DFT results

wurtzite Zn₀.₆₇Mg₀.₃₃O:Y with 8.33% cation-site substitution and 4.17% of cation sites vacant for charge compensation (zero stress, single Zn₂₆Mg₁₆Y₄O₄₈ SQS, homogeneous polarization switching via the nonpolar h-BN-like phase) was studied in LDA (remark: not checked against measurements; includes an atom's hop to another site), where its polarization switching barrier equals 50.1 meV per formula unit and its energy of the switched state relative to the initial state, with the dopant sites unchanged equals 2.8 meV per formula unit. cerium-doped Hf₀.₅Zr₀.₅O₂ in the polar Pca2_1 phase, Ce on 6.25% of cation sites ((111)-oriented film at -1% epitaxial strain, biaxial, one Hf₁₅Zr₁₅Ce₂O₆₄ special quasirandom structure, uniform switching through the Pbcm phase, oxygen ions passing through the cation planes) was studied in HSE06 on r2SCAN+rVV10 geometries (remark: not checked against measurements), where its polarization switching barrier equals 171.8 meV per formula unit. Within HSE06 on r2SCAN+rVV10 geometries, wurtzite Al0.67Sc0.33N with Y on 8.33% of the cation sites ((0001) film at -2% biaxial strain, one quasi-random Al28Sc16Y4N48 cell, lowest unconstrained path found for polarization reversal in 48 formula units) (remark: not checked against measurements) is found to have a polarization switching barrier of 67.4 meV per formula unit. vacancy-compensated Sc-doped Pca2₁ ZrO₂, Sc on 6.25% of cation sites and vacancies on 1.56% of O sites ((111) film, biaxial strain ε = -3%, one Zr₃₀Sc₂O₆₃ quasirandom cell, lowest-lying unconstrained +P to −P path found, 32 f.u.) was studied in r2SCAN (remark: not checked against measurements; the path passes a structure below both polar states), where its polarization switching barrier equals 6.4 meV per formula unit. Within r2SCAN+rVV10, polar orthorhombic HfO₂ (space group Pca2₁) (biaxial strain +1% in the (111) film plane, domain-wall-free switching through Pbcm with oxygen anions penetrating the cation planes) (remark: not checked against measurements) is found to have a polarization switching barrier of 177.9 meV per formula unit, a P_s along c (ΔP/2) of 69.5 μC/cm2 and a spontaneous polarization in the film thickness direction of 40.1 μC/cm2. Within LDA, wurtzite AlN with Sc on 33.3% of the cation sites ((0001) film at +1% biaxial strain, one quasi-random Al32Sc16N48 cell, lowest unconstrained path found for polarization reversal in 48 formula units) (remark: not checked against measurements) is found to have a polarization switching barrier of 52.7 meV per formula unit. Al,F-codoped polar orthorhombic HfO₂ (Pca2₁) with Al on 6.25% of cation sites and F on 3.12% of anion sites (cell relaxed to zero stress, single Hf₃₀Al₂O₆₂F₂ SQS, all units switched together via the tetragonal structure) was studied in r2SCAN+rVV10 (remark: not checked against measurements; the tetragonal structure is distorted), where its polarization switching barrier equals 71.5 meV per formula unit, its energy of the switched state relative to the initial state, with the dopant sites unchanged equals 24.2 meV per formula unit and its P_s along c (ΔP/2) equals 47.1 μC/cm2. polar orthorhombic (Pca21) HfO2 with Ga on 18.8% of the cation sites and compensating vacancies on 4.69% of the O sites (stress-free, one quasi-random Hf26Ga6O61 cell, lowest unconstrained path found for polarization reversal in 32 formula units) was studied in r2SCAN+rVV10 (remark: not checked against measurements), where its polarization switching barrier equals 72.8 meV per formula unit. Within r2SCAN, w-GaN:(Mg,O) with Mg substituting 8.33% of cations and O substituting 8.33% of anions (zero stress, single Ga₄₄Mg₄N₄₄O₄ SQS, homogeneous polarization switching via the nonpolar h-BN-like phase) (remark: not checked against measurements) is found to have a polarization switching barrier of 419.1 meV per formula unit and an energy of the switched state relative to the initial state, with the dopant sites unchanged of 0.2 meV per formula unit. Within HSE06 on r2SCAN+rVV10 geometries, vacancy-compensated Gd-doped Pca2₁ Hf₀.₅Zr₀.₅O₂, Gd on 6.25% of cation sites and vacancies on 1.56% of O sites ((001)-oriented film at -3% epitaxial strain, biaxial, one Hf₁₅Zr₁₅Gd₂O₆₃ special quasirandom structure, uniform switching through the Pbcm phase, oxygen ions passing through the cation planes) (remark: not checked against measurements) is found to have a polarization switching barrier of 130.8 meV per formula unit. Al,Ge-codoped polar orthorhombic (Pca2_1) Hf₀.₅Zr₀.₅O₂ with Al on 6.25% and Ge on 3.12% of the cation sites and compensating vacancies on 1.56% of the O sites (no applied stress, Zr₁₅Hf₁₄Al₂GeO₆₃ quasirandom supercell (one configuration), homogeneous reversal via polar-spacer layer interchange) was studied in r2SCAN (remark: not checked against measurements), where its polarization switching barrier equals 27.3 meV per formula unit, its energy of the switched state relative to the initial state, with the dopant sites unchanged equals 17.1 meV per formula unit and its P_s along c (ΔP/2) equals 33.8 μC/cm2. Within PBEsol, wurtzite AlN with In on 16.7% of the cation sites, with the dopants confined to every second basal plane (stress-free, Al40In8N48 cell, lowest unconstrained path found for polarization reversal in 48 formula units) (remark: not checked against measurements) is found to have a polarization switching barrier of 93.4 meV per formula unit. Within r2SCAN, vacancy-compensated B-doped Pca2₁ HfO₂, B on 12.5% of cation sites and vacancies on 3.12% of O sites (cell relaxed to zero stress, single Hf₂₈B₄O₆₂ SQS, all units switched together via the tetragonal structure) (remark: not checked against measurements; the tetragonal structure is no minimum here, so the path may pass by others) is found to have a polarization switching barrier of 110.7 meV per formula unit, an energy of the switched state relative to the initial state, with the dopant sites unchanged of 16.1 meV per formula unit and a P_s along c (ΔP/2) of 40.7 μC/cm2. polar orthorhombic (Pca21) ZrO₂ with Al on 6.25% of the cation sites and Ta on 6.25% of the cation sites (stress-free, single Zr₂₈Al₂Ta₂O₆₄ special quasirandom structure, collective polarization reversal through the Pbcm intermediate with oxygen crossing the cation planes) was studied in r2SCAN (remark: not checked against measurements), where its polarization switching barrier equals 141.4 meV per formula unit, its energy of the switched state relative to the initial state, with the dopant sites unchanged equals 1.0 meV per formula unit and its P_s along c (ΔP/2) equals 78.5 μC/cm2. Within r2SCAN+rVV10, polar orthorhombic (Pca21) HfO2 with Sc on 3.12% of the cation sites and Ta on 3.12% of the cation sites (stress-free, one quasi-random Hf30ScTaO64 cell, uniform polarization reversal through the tetragonal structure) (remark: not checked against measurements) is found to have a polarization switching barrier of 84.4 meV per formula unit, an energy of the switched state relative to the initial state, with the dopant sites unchanged of -0.3 meV per formula unit and a P_s along c (ΔP/2) of 54.1 μC/cm2. tellurium-doped HfO₂ in the polar Pca2_1 phase, Te on 3.12% of cation sites (stress-free, single Hf₃₁TeO₆₄ special quasirandom structure, collective polarization reversal through the Pbcm intermediate with oxygen crossing the cation planes) was studied in r2SCAN+rVV10 (remark: not checked against measurements), where its polarization switching barrier equals 172.8 meV per formula unit, its energy of the switched state relative to the initial state, with the dopant sites unchanged equals 0.0 meV per formula unit and its P_s along c (ΔP/2) equals 69.8 μC/cm2. Within r2SCAN+rVV10, polar orthorhombic (Pca21) Hf0.5Zr0.5O2 with Sn on 12.5% of the cation sites (stress-free, one quasi-random Hf14Zr14Sn4O64 cell, uniform polarization reversal with the polar and spacer layers swapping roles) (remark: not checked against measurements) is found to have a polarization switching barrier of 52.1 meV per formula unit, an energy of the switched state relative to the initial state, with the dopant sites unchanged of 0.9 meV per formula unit and a P_s along c (ΔP/2) of 49.5 μC/cm2. Within r2SCAN+rVV10, vacancy-compensated Al-doped Pca2₁ HfO₂, Al on 6.25% of cation sites and vacancies on 1.56% of O sites ((001)-oriented film at -1% epitaxial strain, biaxial, one Hf₃₀Al₂O₆₃ special quasirandom structure, uniform switching through the t-phase) (remark: not checked against measurements; the tetragonal structure is distorted) is found to have a polarization switching barrier of 69.2 meV per formula unit, an energy of the switched state relative to the initial state, with the dopant sites unchanged of 39.5 meV per formula unit and a P_s along c (ΔP/2) of 49.0 μC/cm2. Mg-doped wurtzite ZnO with Mg on 8.33% of cation sites (zero stress, single Zn₄₄Mg₄O₄₈ SQS, homogeneous polarization switching via the nonpolar h-BN-like phase) was studied in r2SCAN (remark: not checked against measurements), where its polarization switching barrier equals 103.2 meV per formula unit and its energy of the switched state relative to the initial state, with the dopant sites unchanged equals 0.0 meV per formula unit. wurtzite AlN with Sc on 41.7% of the cation sites, with the dopants filling whole columns along c (stress-free, Al28Sc20N48 cell, lowest unconstrained path found for polarization reversal in 48 formula units) was studied in HSE06 on r2SCAN+rVV10 geometries (remark: not checked against measurements), where its polarization switching barrier equals 53.9 meV per formula unit. Within LDA, vacancy-compensated La-doped Pca2₁ Hf₀.₅Zr₀.₅O₂, La on 6.25% of cation sites and vacancies on 1.56% of O sites ((111)-oriented film at +2% epitaxial strain, biaxial, one Hf₁₅Zr₁₅La₂O₆₃ special quasirandom structure, uniform switching through the Pbcm phase, oxygen ions passing through the cation planes) (remark: not checked against measurements) is found to have a polarization switching barrier of 145.8 meV per formula unit, an energy of the switched state relative to the initial state, with the dopant sites unchanged of -1.9 meV per formula unit and a P_s along c (ΔP/2) of 68.7 μC/cm2. Within r2SCAN+rVV10, polar orthorhombic (Pca21) HfO₂ with Sr on 6.25% of the cation sites and compensating vacancies on 3.12% of the O sites, with the dopants filling adjacent cation planes in turn, normal to the polar phase's b axis (stress-free Hf₃₀Sr₂O₆₂ supercell, uniform polarization switching with interchange of the polar and nonpolar layers) (remark: not checked against measurements) is found to have a polarization switching barrier of 100.3 meV per formula unit, an energy of the switched state relative to the initial state, with the dopant sites unchanged of 47.5 meV per formula unit and a P_s along c (ΔP/2) of 44.1 μC/cm2. Within r2SCAN+rVV10, polar orthorhombic HfO₂ containing Si on 3.12% of cation sites and uncompensated V_O on 3.12% of O sites (cell relaxed to zero stress, single Hf₃₁SiO₆₂ SQS, all units switched together via the tetragonal structure) (remark: not checked against measurements; the tetragonal structure is distorted) is found to have a polarization switching barrier of 63.2 meV per formula unit, an energy of the switched state relative to the initial state, with the dopant sites unchanged of 17.4 meV per formula unit and a P_s along c (ΔP/2) of 51.3 μC/cm2. polar orthorhombic (Pca21) Hf0.5Zr0.5O2 with La on 12.5% of the cation sites and compensating vacancies on 3.12% of the O sites (stress-free, one quasi-random Hf14Zr14La4O62 cell, lowest unconstrained path found for polarization reversal in 32 formula units) was studied in r2SCAN (remark: not checked against measurements), where its polarization switching barrier equals 75.6 meV per formula unit. Within PBEsol, La-doped wurtzite Al₀.₇₅Sc₀.₂₅N with La on 4.17% of cation sites (zero stress, single Al₃₄Sc₁₂La₂N₄₈ SQS, homogeneous polarization switching via the nonpolar h-BN-like phase) (remark: not checked against measurements) is found to have a polarization switching barrier of 131.6 meV per formula unit, an energy of the switched state relative to the initial state, with the dopant sites unchanged of 10.7 meV per formula unit and a P_s along c (ΔP/2) of 113.6 μC/cm2. Within r2SCAN+rVV10, polar orthorhombic Hf₀.₅Zr₀.₅O₂ (space group Pca2₁) ((001)-oriented film at +2% epitaxial strain, biaxial, one Hf₁₆Zr₁₆O₆₄ special quasirandom structure, uniform switching in which polar layers become spacers and vice versa) (remark: not checked against measurements; the path passes a structure below both polar states) is found to have a polarization switching barrier of 20.4 meV per formula unit. Within LDA, Yb-doped wurtzite GaN with Yb on 33.3% of cation sites (no applied stress, one quasirandom Ga₃₂Yb₁₆N₄₈ supercell, lowest-energy route found for polarity inversion of 48 f.u., path unconstrained) (remark: not checked against measurements) is found to have a polarization switching barrier of 65.8 meV per formula unit. Within HSE06 on r2SCAN+rVV10 geometries, vacancy-compensated Al-doped Pca2₁ ZrO₂, Al on 6.25% of cation sites and vacancies on 1.56% of O sites ((111) film, biaxial strain ε = 0%, one Zr₃₀Al₂O₆₃ quasirandom cell, lowest-lying unconstrained +P to −P path found, 32 f.u.) (remark: not checked against measurements) is found to have a polarization switching barrier of 21.3 meV per formula unit. polar orthorhombic (Pca21) HfO2 with Mn on 3.12% of the cation sites and compensating vacancies on 1.56% of the O sites (stress-free, one quasi-random Hf31MnO63 cell, lowest unconstrained path found for polarization reversal in 32 formula units) was studied in HSE06 on r2SCAN+rVV10 geometries (remark: not checked against measurements), where its polarization switching barrier equals 64.5 meV per formula unit. polar orthorhombic (Pca21) HfO2 with Sr on 3.12% of the cation sites and compensating vacancies on 1.56% of the O sites ((001) film at -2% biaxial strain, one quasi-random Hf31SrO63 cell, uniform polarization reversal with the polar and spacer layers swapping roles) was studied in LDA (remark: not checked against measurements), where its polarization switching barrier equals 78.4 meV per formula unit, its energy of the switched state relative to the initial state, with the dopant sites unchanged equals 29.2 meV per formula unit and its P_s along c (ΔP/2) equals 57.4 μC/cm2. Within PBEsol, wurtzite AlN with Lu on 33.3% of the cation sites ((0001) film at -3% biaxial strain, one quasi-random Al32Lu16N48 cell, uniform polarization reversal through the layered hexagonal structure) (remark: not checked against measurements) is found to have a polarization switching barrier of 495.1 meV per formula unit, an energy of the switched state relative to the initial state, with the dopant sites unchanged of 3.1 meV per formula unit and a P_s along c (ΔP/2) of 125.4 μC/cm2. calcium- and hafnium-codoped wurtzite Al₀.₇₅Sc₀.₂₅N, with 2.08% and 2.08% of cation sites occupied, respectively (no applied stress, one quasirandom Al₃₄Sc₁₂HfCaN₄₈ supercell, lowest-energy route found for polarity inversion of 48 f.u., path unconstrained) was studied in PBEsol (remark: not checked against measurements), where its polarization switching barrier equals 70.8 meV per formula unit.